## V_O + H near the HfO$_{2}$/Si(001) interface, 1.1 Å into the amorphous HfO2 from interface 1, the upper (001) face of Si against HfO2
HSE results
remark: one site in one model; includes a wider rearrangement of the stack; its depth differs with its charge; not checked against measurements
H binding energy (positive if bound) relative to interstitial H 6.9 Å into amorphous HfO$_{2}$, Fermi level at the CBM of Si: 0.20 eV